- gas-phase ZrF₄···SiH(CH₃)₃ adduct formed prior to ligand exchange to ZrHF₃ and SiF(CH₃)₃, in the singlet electronic state: ωB97X-D3(BJ) Zr-F distance (bond that the reaction breaks) 1.92 Å, Zr-F Mayer bond order (bond that the reaction breaks) 0.87, Si-H distance (bond that the reaction breaks) 1.51 Å, Si-H Mayer bond order (bond that the reaction breaks) 0.75, Zr-H distance (bond that the reaction forms) 2.23 Å, Zr-H Mayer bond order (bond that the reaction forms) 0.17